According to DFT (r2SCAN), alpha-PbSnF4 (space group P4/nmm) (remark: doubtful: it includes the strain energy of another functional's geometry) has a ΔHf of -2.47 eV per atom. At the PET-OMat-S (machine-learned potential) level, Ag₅CuGaSn (space group Pmm2) shows a ΔHf of 0.01 eV per atom. According to DFT-PBE, Ge₄Si₃C (space group P3m1) has a ΔHf of 0.33 eV per atom. According to DFT-PBE, Ca2Ni4Ag3 (space group Cmcm) has a ΔHf of -0.01 eV per atom. At the rSCAN level, SiTeO₄ (space group Cmmm) (remark: doubtful: it includes the strain energy of another functional's geometry) shows a ΔHf of -1.62 eV per atom. At the DFT (r2SCAN) level, Cd₃Zn₂O₅ (space group R3̄m) (remark: doubtful: it includes the strain energy of another functional's geometry) shows a ΔHf of -1.32 eV per atom. According to DFT-PBE, Al₄PSb₂As (space group Pm) has a ΔHf of -0.33 eV per atom. At the DFT (LDA) level, PdFePtNi (space group Pmmm) shows a ΔHf of -0.08 eV per atom. According to PET-OMat-S (machine-learned potential), Ni8Ge3Si5 (space group Pm) has a ΔHf of -0.39 eV per atom. According to SevenNet-0 (machine-learned potential), K₂SnCSiO₇ (space group P2₁/m) has a ΔHf of -2.02 eV per atom. At the DFT-PBE level, Sc2CrFeO6 (space group R3) shows a ΔHf of -2.56 eV per atom. At the DFT-PBE level, YSc₂AlN₄ (space group P1) (remark: doubtful: it includes the strain energy of another functional's geometry) shows a ΔHf of -1.54 eV per atom.